Calculated properties

We ran DFT-PBEsol on a neutral $\mathrm{Se_{i}}$ center in trigonal HgCd$_{5}$S$_{4}$Se$_{2}$ (P3m1) (36-site supercell) and found that its theoretical E$_{LUMO}$ − E$_{HOMO}$ is 0.154 eV.
When a neutral $\mathrm{As_{Ga}}$ center (site 2 of 6) in orthorhombic AlGa$_{6}$P$_{4}$As$_{3}$ (Imm2) (28-site supercell) is calculated with DFT (LDA), the theoretical E$_{LUMO}$ − E$_{HOMO}$ is 0.000 eV.
When a neutral $\mathrm{V_{Ti}}$ center in hexagonal Ti$_{2}$Cl$_{3}$Br$_{3}$ (P-62m) (24-site supercell) is calculated with HSE06+D3(BJ), the theoretical E$_{LUMO}$ − E$_{HOMO}$ is 1.328 eV.
We ran DFT-HSE06 on a $\mathrm{Sn_{Sb}}$ center (site 3 of 4) in orthorhombic GaIn$_{5}$Sb$_{6}$ (Pmm2) (1 in every 12 substituted) and found that its theoretical E$_{LUMO}$ − E$_{HOMO}$ is 0.000 eV.
We ran r2SCAN+SOC on a $\mathrm{Ge_{P}}$ center (site 1 of 3) in trigonal Ga$_{2}$In$_{2}$P$_{3}$Sb (P3m1) (1 in every 12 substituted) and found that its theoretical E$_{LUMO}$ − E$_{HOMO}$ is 0.000 eV.
When a neutral In vacancy (site 1 of 3) in In3AlAs2Sb2 (P1) (32-atom cell) is calculated with mBEEF, the theoretical E$_{LUMO}$ − E$_{HOMO}$ is 0.000 eV.
When V substituting for Zr (next to 6 S) in Zr3S4Se2 (P-3m1) (16.7% V) is calculated with DD-r2SCANH, the theoretical E$_{LUMO}$ − E$_{HOMO}$ is 0.000 eV, the net spin magnetization integrated over the cell is 1 μB and the maximum atom-resolved spin moment is 1.614 μB.
We ran DFT-r2SCAN on a $\mathrm{Sb_{Se}}$ center in tetragonal ZnCdSe$_{2}$ (I-42d) (1 in every 16 substituted) and found that its theoretical E$_{LUMO}$ − E$_{HOMO}$ is 0.000 eV.
When a neutral $\mathrm{Se_{B}}$ center in tetragonal BPSe$_{4}$ (I-4) (30-site supercell) is calculated with DFT-HSE06, the theoretical E$_{LUMO}$ − E$_{HOMO}$ is 0.680 eV.
When trigonal HgCd$_{7}$S$_{6}$Te$_{2}$ (P3m1) is calculated with optB88-vdW, the theoretical E$_{LUMO}$ − E$_{HOMO}$ is 0.000 eV.
When a neutral Rh-on-Bi antisite in La5Rh2Bi (Fmmm) (32-atom cell) is calculated with DFT-PBEsol, the theoretical E$_{LUMO}$ − E$_{HOMO}$ is 0.000 eV.
We ran r2SCAN+D3(BJ)-ATM on Br substituting for Cl in Rb2PdF2Cl2 (Cmmm) (1 in 8) and found that its theoretical E$_{LUMO}$ − E$_{HOMO}$ is 1.767 eV.